Computed values

Within BEEF-vdW, the (112̄0) facet of trigonal Bi₂AcLi₂Rb in P3̄m1, No. 164 (slab thickness = 4.9 Å) (remark: doubtful: it includes the strain energy of another functional's geometry) is found to have a specific surface energy of 0.5 J/m².

The (100) facet of tetragonal MnCr₂V in I4/mmm, No. 139 (slab thickness = 8.0 Å) was studied in r²SCAN (remark: doubtful: it includes the strain energy of another functional's geometry), where its specific surface energy equals 3.4 J/m².

The (100) facet of orthorhombic CsHO in Pnma, No. 62 (slab thickness = 6.6 Å) was studied in r2SCAN+rVV10, where its specific surface energy equals 0.3 J/m².

Within PBEsol, the (101) facet of tetragonal Ni₅Co in P4/mmm, No. 123 (slab thickness = 11.9 Å) is found to have a specific surface energy of 2.7 J/m².